Computed values

| compound | space group | case | theory | remark | result |
|---|---|---|---|---|---|
| CsClF2 | R-3m | neutral Cl monovacancy (VCl), 32-atom cell | HSE06 | - | calculated maximum bandgap in the neighbourhood of the Fermi energy 5.571 eV; calculated highest occupied to lowest unoccupied eigenvalue gap 0.017 eV; net spin magnetisation per cell 1 Bohr magnetons; largest single-site spin moment (m_max) 0.419 Bohr magnetons |
| NaPrS2 | R-3m | (11-20) surface plane, 4.1 Å film | MACE-MPA-0 (machine-learned potential) | - | specific surface energy 0.63 J/m^2 |
| HfVGa | P4/nmm | - | HISS | - | density of states within about 0.2 eV of the Fermi energy 0.562 states/eV per atom |
| Co2Ag2Cu | R3m | neutral Co monovacancy (VCo) (next to 3 Ag, 6 Co and 3 Cu), 35-atom cell, from the pure elements | r2SCAN | - | defect formation energy 1.00 eV |
| Ta2NbWS8 | P-6m2 | neutral Nb-on-Ta antisite, 36-atom cell, from the pure elements | LDA | doubtful: it includes the strain energy of another functional's geometry | defect formation energy -0.07 eV |
| Bi2Se3O10 | C2/c | Mg on the Bi site (MgBi), 1 in 4 | HSE06 | - | calculated maximum bandgap in the neighbourhood of the Fermi energy 3.755 eV; calculated highest occupied to lowest unoccupied eigenvalue gap 1.305 eV; net spin magnetisation per cell 1 Bohr magnetons; largest single-site spin moment (m_max) 0.245 Bohr magnetons |
| Fe6Co5Ni | - | (10-10) film, about 10 Å thick ({211} on the underlying cubic axes) | PBEsol | - | work function 4.40 eV |
| AgBiW2O8 | C2/m | neutral H interstitial, 24-atom cell | r2SCAN | - | maximum displacement of a host atom from its unrelaxed position 0.327 Å |